Calculated properties

r²SCAN+rVV10 predicts that HfZrSeS5 (Pm) has a decomposition energy ΔE_d (compound minus competing phases) of 13 meV/atom.
DFT-r2SCAN predicts that Sr5Hg7Ti12O36 (Imm2) has a decomposition energy ΔE_d (compound minus competing phases) of 40 meV/atom and a crystal binding energy relative to isolated atoms of 5.50 eV atom⁻¹.
r²SCAN+rVV10 gives Ca3N2H4 (R-3m) a decomposition energy ΔE_d (compound minus competing phases) of 44 meV/atom.
optB86b-vdW gives NO2Cl (nitryl chloride) (P21) a decomposition energy ΔE_d (compound minus competing phases) of 28 meV/atom.
DFT-r2SCAN gives Ra4IrPt (R-3m) a decomposition energy ΔE_d (compound minus competing phases) of 71 meV/atom and a N(E_F) of 0.51 per eV per atom.
DFT-r2SCAN predicts that Cs5TaCu2P4 (P21/c) has a decomposition energy ΔE_d (compound minus competing phases) of 32 meV/atom.
DFT-r2SCAN gives LaRu (Pnma) a decomposition energy ΔE_d (compound minus competing phases) of 77 meV/atom and a N(E_F) of 0.52 per eV per atom.
DFT-r2SCAN predicts that CsHBr2 (C2/m) has a decomposition energy ΔE_d (compound minus competing phases) of 30 meV/atom.
DFT-HSE06 predicts that CuScTeSe (P21/m) has a decomposition energy ΔE_d (compound minus competing phases) of 10 meV/atom.
DFT-r2SCAN gives BaSrH2I2 (P4mm) a decomposition energy ΔE_d (compound minus competing phases) of 17 meV/atom.
DFT-r2SCAN gives Sr2In (I4/mmm) a decomposition energy ΔE_d (compound minus competing phases) of 41 meV/atom and a N(E_F) of 0.73 per eV per atom.
r²SCAN+rVV10 predicts that Li2Mg4Hf9N14 (P-3m1) has a decomposition energy ΔE_d (compound minus competing phases) of 16 meV/atom, a crystal binding energy relative to isolated atoms of 6.51 eV atom⁻¹ and a N(E_F) of 0.06 per eV per atom.